First-principles data

A (010) slab of RbSnCl$_3$ [Amm2] (thickness t = 11.4 Å) was studied in PBEsol+D3 (remark: doubtful: it includes the strain energy of another functional's geometry), where its surface energy per unit area equals 0.1 J/m2.